Task: estimate the r2SCAN result for cubic CuCa₂LiH₆ (Fm3̄m).
Answer: r²SCAN energy gap without spin-orbit interaction 0.48 eV

Q: What does r2SCAN give for C7H5N4Tl (C2/c)?
A: The r²SCAN energy gap without spin-orbit interaction is 3.55 eV.

Q: What does r2SCAN give for monoclinic YbP₂N₄ (Cc)?
A: The r²SCAN energy gap without spin-orbit interaction is 0.92 eV.

Task: estimate the r2SCAN result for La2AgGaTe5 (Cmc21).
Answer: r²SCAN energy gap without spin-orbit interaction 0.62 eV

Task: estimate the r2SCAN result for orthorhombic AgRbTe (Pmma).
Answer: r²SCAN energy gap without spin-orbit interaction 1.59 eV

Q: What does r2SCAN give for triclinic C₁₈H₉N₅ (P1̄)?
A: The r²SCAN energy gap without spin-orbit interaction is 1.70 eV.

Q: What does r2SCAN give for tetragonal Hg₆TlSe₄Br₅ (I4/m)?
A: The r²SCAN energy gap without spin-orbit interaction is 2.05 eV.

Task: estimate the r2SCAN result for FeOCl-type zirconium nitride bromide.
Answer: r²SCAN energy gap without spin-orbit interaction 2.22 eV

Task: estimate the r2SCAN result for trigonal caesium lanthanum sulfate (P3̄).
Answer: r²SCAN energy gap without spin-orbit interaction 5.36 eV

Task: estimate the r2SCAN result for monoclinic C₆H₁₄O₅ (P2₁).
Answer: r²SCAN energy gap without spin-orbit interaction 6.02 eV

Task: estimate the r2SCAN result for tetragonal GaPd₂Hf₂Sb (I4̄2d).
Answer: r²SCAN energy gap without spin-orbit interaction 0.53 eV

Q: What does r2SCAN give for monoclinic AlMgF₅ (C2/c)?
A: The r²SCAN energy gap without spin-orbit interaction is 8.09 eV.